{"formula": "tetragonal Sr2CaWO6", "xc": "r2SCAN", "formation energy [eV/atom]": -3.04}
{"formula": "PtCuAl4", "sg": "P4/mmm", "xc": "r2SCAN", "formation energy [eV/atom]": -0.59}
{"formula": "MgGaF6", "sg": "Fm-3m", "xc": "r2SCAN", "formation energy [eV/atom]": -2.76}
{"formula": "CrGa2Sb2", "sg": "Ibam", "xc": "r2SCAN", "formation energy [eV/atom]": -0.08}
{"formula": "TaCrB4", "sg": "Immm", "xc": "r2SCAN", "formation energy [eV/atom]": -0.51}
{"formula": "Y2Sc3Pt2", "sg": "C2/m", "xc": "r2SCAN", "formation energy [eV/atom]": -0.84}
{"formula": "Ca3In3Al", "sg": "C2/m", "xc": "r2SCAN", "formation energy [eV/atom]": -0.50}
{"formula": "Rh3Sn2", "sg": "P-3m1", "xc": "r2SCAN", "formation energy [eV/atom]": -0.35}
{"formula": "CdI2-type TiCl2", "sg": "P-3m1", "xc": "r²SCAN+U+rVV10", "formation energy [eV/atom]": -1.88, "lab value": "formation enthalpy -517 kJ/mol (trigonal)"}
{"formula": "MoRh3Zn2", "sg": "P4/mmm", "xc": "r2SCAN", "formation energy [eV/atom]": -0.36}
{"formula": "CsGd2CuTe4", "sg": "C2/m", "xc": "r²SCAN+rVV10", "formation energy [eV/atom]": -1.36}
{"formula": "Y3Rh2Si4", "sg": "C2/m", "xc": "r2SCAN", "formation energy [eV/atom]": -1.01}